Simulation summary

formula & symmetry & system & theory & remark & result \\
\hline
ZrPd₃Au₃ & P6₃/m & Mössbauer signal from 197Au nuclei & DFT (r2SCAN) & - & Au quadrupole splitting -1.00 mm/s; gold electric field gradient (Vzz) -9.16 ×10²¹ V/m²; Au-site field-gradient asymmetry parameter 0.40 \\
MgIn₈Ga₂ & Cmmm & - & DFT (r2SCAN) & - & E_hull 89 meV atom⁻¹ \\
YMnFeB₂ & I-4m2 & - & r²SCAN + SOC & - & orbital magnetic moment of manganese with spins along c 0.018 μB; orbital contribution to the Mn magnetic moment with spins oriented along the a axis 0.008 μB; orbital contribution to the Fe magnetic moment with spins oriented along the a axis 0.038 μB \\
K3Os2P3 & P21/m & 189Os Mössbauer spectrum & DFT (r2SCAN) & - & Os isomer shift relative to a ¹⁸⁹Ir source 0.13 mm/s; quadrupole coupling eQV_zz at the Os site -15.76 mm/s; osmium electric field gradient (Vzz) -22.1 ×10²¹ V/m²; Os-site field-gradient asymmetry parameter 0.45 \\
C12H10FN3O & P21 & - & r²SCAN+rVV10 shifted to the HSE06 gap & - & photovoltaic efficiency limit of a 0.5 μm film from direct optical transitions 2.3 % \\
Ba₂MgBiSb & Cmc2₁ & - & r²SCAN + SOC & The undoped crystal's own electrons and holes change the coefficient by 10 μV/K or more up to 10¹⁸ per cm³ at 900 K, and the second set's often at heavier doping and lower temperature too. Those values hang on the gap, and on giving electrons and holes the same relaxation time. r2SCAN usually makes a gap too narrow. HSE06 gives these bands a gap of 0.82 eV & undoped Seebeck coefficient at 300 K in the density-of-states scattering model -197 μV K⁻¹ \\
BiAuSeS & R3m & - & r²SCAN+rVV10 & - & size of the Au NMR quadrupolar coupling CQ 587 MHz; highest nuclear quadrupole resonance frequency of gold 293 MHz \\
La₂NiRh₄P₃ & P-4m2 & - & r²SCAN + SOC & - & magnetocrystalline anisotropy energy per unit volume -0.081 MJ/m³; magnetic anisotropy energy (MAE) -0.086 meV per magnetic atom \\
YIrGe₂ & Immm & - & r²SCAN + SOC & The undoped crystal's own electrons and holes change the coefficient by 10 μV/K or more up to 10²¹ per cm³ at 300 K, up to 10²¹ at 600 K and up to 10²¹ at 900 K, and the second set's often at heavier doping and lower temperature too. Those values, of which some even have their sign reversed, hang on the overlap, and on giving electrons and holes the same relaxation time. HSE06 gives these bands no gap & undoped c-axis Seebeck coefficient at 600 K -16 μV K⁻¹; undoped c-axis Seebeck coefficient at 900 K -19 μV K⁻¹ \\
Fe₆Co & R-3m & - & DFT (r2SCAN) & - & B0 185 GPa \\
Yb4Rh7As6 & Im-3m & - & DFT (r2SCAN) & - & vF,rms 1.18 ×10⁵ m/s; ρλ 23.2 ×10⁻¹⁶ Ω m²; current spin polarization 39 % \\
LiYSiO₄ & P2₁/c & holes in the valence band & r²SCAN + SOC & - & maximum S²σ/τ at 600 K 11 ×10¹⁰ W/(m K² s); maximum S²σ/τ at 900 K 14 ×10¹⁰ W/(m K² s) \\